Calculated properties

## 3C-SiC [F-43m], interstitial N, neutral, 1 unpaired electron, 1e20 defects/cm³
r2SCAN + T-matrix and Boltzmann transport results
remark: this method missed its lab check; leaves out scattering by the defect's spin or reorientation; may not be converged in the phonon mesh
lattice thermal conductivity at 300 K (free paths limited by boundaries to 20 nm): 30.5 W/(m K)
lattice thermal conductivity at 300 K (free paths limited by boundaries to 100 nm): 67.0 W/(m K)
lattice thermal conductivity at 300 K (free paths limited by boundaries to 1000 nm): 114 W/(m K)